Calculated properties

Compound; Case; Theory; Remark; Result
the reaction AlBr* + H* → Al* + HBr* on Mo(110); -; optB88-vdW//rev-vdW-DF2; this method puts whole depositions too far uphill; Δ_rE for separately adsorbed species 2.07 eV
clean Ru(0001); "reaction C5H7O2* + NH3 → Hacac + NH2* at a full inhibitor layer of acetylacetone (enol) (bound by Hacac → C5H7O2* + ½ H2; 2.5 per nm²), slab cell with a surface area of 1.57 nm²"; rev-vdW-DF2//r2SCAN+rVV10; r2SCAN+rVV10 missed its lab check on layers' densities and losses; "ΔE_r for forming the adsorbed products from the non-interacting reactants 0.00 eV; ΔE_r for non-interacting reactants going to non-interacting products 0.85 eV; energy of the separated products relative to the separated reactants, with surface annealing 0.74 eV; desorption energy of the gaseous by-product 0.86 eV"
OH-terminated amorphous SiO₂ (4.1 OH/nm²); "reaction O-SiH2(NEt2)* → O-SiH3* + EtN=CHMe (β-hydride elimination; following O-H* + SiH2(NEt2)2 → O-SiH2(NEt2)* + HNEt2; the grafted Si is bonded to one O of the surface), lateral cell area of 1.45 nm²"; r2SCAN+rVV10; "not checked against measurements; one patch of a glass that a learned potential made"; "ΔE_rxn (separated products) 2.26 eV; energy of reaction to the adsorbed products (desorption not included) 1.39 eV; desorption energy of the gaseous product 0.87 eV"